Calculations on Nb2S5 in P21/m with r²SCAN+D3(BJ) yield a density of 3.553 g/cm³, a mean distance to the nearest neighbour of 2.273 Å, a lattice constant a of 7.909 Å, a lattice constant b of 4.718 Å, a lattice constant c of 8.672 Å and a β of the conventional cell of 91.54 °. Calculations on Bi$_{3}$Sb$_{2}$S in P$\bar{3}$m1 with r2SCAN meta-GGA yield a density of 8.388 g/cm³, a mean distance to the nearest neighbour of 3.078 Å, a lattice constant a of 4.476 Å, a lattice constant c of 10.29 Å and a mean distance from the S site to its 6 nearest neighbours of 3.024 Å. With r2SCAN meta-GGA, we obtain for Au$_{2}$InSn in R3m a density of 11.29 g/cm³, a mean distance to the nearest neighbour of 2.833 Å, a lattice constant a of 4.052 Å, a lattice constant c of 19.47 Å and a mean distance from the In site to its 7 nearest neighbours of 2.918 Å. With r2SCAN meta-GGA, we obtain for LiGaS2 in I-42d a density of 2.926 g/cm³, a mean distance to the nearest neighbour of 2.319 Å, a lattice constant a of 5.577 Å, a lattice constant c of 10.28 Å and a mean distance from the Ga site to its 4 nearest neighbours of 2.283 Å. When LiGaS2 (Pna21) is measured, the density is 2.94 g/cm³ (calculated X-ray density).